Computed values

When Ag<sub>2</sub>GaAlS<sub>4</sub> (space group I-4) is calculated with PET-OMAD-S (machine-learned potential), the volume is 20.8 A^3/atom.

When an isolated sheet of TiSe<sub>2</sub> (parallel-stacked bilayer with Se directly above non-interfacial Se) is calculated with DFT-LDA, the work function φ is 5.62 eV.

When Ag<sub>3</sub>Au<sub>3</sub>In<sub>2</sub> (space group P-6m2) is calculated with r2SCAN meta-GGA (remark: doubtful: the average over energy may be far from the value at the Fermi level itself, and can even change the other way), the density of states within about 0.4 eV of the Fermi energy is 0.304 states/eV per atom.

When Cd2ZnSeSTe (space group Pmn21) (2 + 2 superlattice) is calculated with Stillinger-Weber (force field), the Voigt–Reuss–Hill shear modulus is 30.17 GPa, the Young's modulus (Voigt–Reuss–Hill average) is 77.43 GPa, the isotropic Poisson ratio (VRH) is 0.283, the polycrystalline longitudinal sound velocity is 4.280 km s⁻¹, the polycrystalline shear wave velocity is 2.354 km s⁻¹ and the θ<sub>D</sub> from elastic constants is 260.8 K.

We ran r2SCAN meta-GGA on a sheet of AsSbSe2Te (two layers, turned 180°, Se over Te) (remark: doubtful: the k-points may have missed a band edge, or a crossing of bands) and found that its E<sub>vac</sub> − E<sub>CBM</sub> is 4.68 eV.

When In<sub>2</sub>ScGaN<sub>4</sub> (space group P3m1) ((1,1) superlattice) is calculated with PBE0, the theoretical band gap is 2.68 eV.

When PtNiSi<sub>2</sub> (space group Pmn2<sub>1</sub>) is calculated with r2SCAN meta-GGA, the density of states within about 0.4 eV of the Fermi energy is 0.250 states/eV per atom.

We ran SevenNet-0 (machine-learned potential) on ordered InP<sub>0.5</sub>Sb<sub>0.5</sub> (space group R3m) and found that its volume is 31.4 A^3/atom.

We ran DFT (PBE) on KLiNb<sub>2</sub>O<sub>6</sub> (space group R3) (remark: doubtful) and found that its directionally averaged hole effective mass (harmonic mean) is 2.336 m_e.

When an isolated sheet of BiSbTe<sub>3</sub> (two monolayers in the same orientation, tellurium above tellurium) is calculated with PBE+D3 (remark: doubtful), the ionization potential is 4.96 eV.

When WGeSi (space group I4mm) is calculated with PET-OMAD-S (machine-learned potential), the incompressibility is 199 GPa.

When VSnS<sub>4</sub> (space group P2/m) is calculated with PBE+D3(BJ), the net magnetization is 0.12 μB per atom.